1. TiSiO4 (space group P2), V_Ti (q = 0) (site 2 of 2), 36-atom supercell, referenced to the pure elements: GGA-PBE ΔEf 16.7 eV